First-principles data

interphase-boundary diffusion of Ar along coincidence-matched Rh(111)/Al-terminated α-Al2O3(0001), 3:1 coincidence cell, rotation angle 30°, Al2O3 strained by -2.2% and -2.2% / RPBE (remark: the same calculation in r2SCAN missed its lab check; an idealized interface; the cell's two interfaces act on each other across the thin layer) / activation energy including any defect formation (along [-101]): 2.07 eV / activation energy including any defect formation (along [1-21]): 2.07 eV / activation energy in the easiest direction minus the bulk's: -0.47 eV / activation energy in the easiest direction minus the bulk's, plus the segregation energy: -3.18 eV
F⁻ attack on GeH3-OH with Ge–O bond breaking in aqueous medium, plus 3 explicit H2O, etchant conc. 1 M, proceeding associatively / PBE0-D3(BJ)/SMD//B3LYP-D4 (remark: this method missed its lab check) / Gibbs energy of the product complex relative to the separated reactants (25 °C): 85.0 kJ/mol
aqueous conversion of [Zr(C2H4NO2)(OH)2(H2O)3]⁺ (pentagonal bipyramidal, singlet, ligand bound by 1 amine N and 1 carboxyl O) to [Zr(C2H5NO2)(OH)3(H2O)2]⁺ (octahedral, singlet, ligand bound by 1 carboxyl O, protonated at amine N), balanced by liquid water; ligand, in any protonation state: glycinate / ωB97M-V/SMD//B3LYP-D4 with no outer waters (remark: not checked against measurements) / standard Gibbs energy change at 25 °C: 4.2 kJ/mol
InAlP2 (space group P-4m2), interstitial Si / DD-RSH-CAM (remark: a lower state may be missing; the guest may have taken a host atom's site; a charge may not be stable; this method missed its lab check) / transition level above valence band (+4/+3): 0.22 eV / transition level below conduction band (+4/+3): 2.15 eV